DFT results

formula & space group & functional & remark & alloy formation enthalpy from the Pmm2 parent compounds Pb$_2$Sn$_2$S$_3$Te and Pb$_2$Sn$_2$Se$_3$Te [meV atom⁻¹] \\
\hline
Pb4Sn4Se5STe2 & Fmm2 & HSE06 & doubtful: it includes the strain energy of another functional's geometry & -2.164 \\